[HSE06] hexagonal close-packed elemental tantalum (remark: doubtful: it includes the strain energy of another functional's geometry): relative energy vs. the Cccm polymorph = 240.0 meV atom⁻¹